DFT results

According to SevenNet-l3i5 (machine-learned potential), tetragonal Sr3HfZrO7 [I4mm] has a volume per atom of 15.2 Å3/atom. According to DFT-PBEsol, rhombohedral Co3Cu4 [R-3m] ((0001)-plane biaxial strain: +1%) has a volume per atom of 11.1 Å3/atom. At the DFT-r2SCAN level, monoclinic TiPtPd2Si4 [Pm] (remark: doubtful: it relaxed to a cell whose proportions differ from the given one's by over 8%) shows a volume per atom of 15.3 Å3/atom. At the DFT-r2SCAN level, trigonal In3P2Sb [P3m1] ((0001)-plane biaxial strain: +2%) shows a volume per atom of 29.6 Å3/atom.